Q: What does r²SCAN give for a Si dangling bond (backed by three C) near the interface of SiO2 on the polar faces of 4H-SiC (0.8 Å into the 4H-SiC from interface 1, the Si face, (0001), of 4H-SiC against SiO2, total charge -1, reaction: Si-H + H in a bond of the channel → bare Si + H2) (remark: one path at one site in one model; the bonds that change differ from those named; an end point may not be fully relaxed; the path dips below its end; the same calculation in HSE06 missed its lab check)?
A: The energy of the final state relative to the neutral dangling bond alone, H2 in the gas and an electron at the conduction edge of 4H-SiC is 0.10 eV.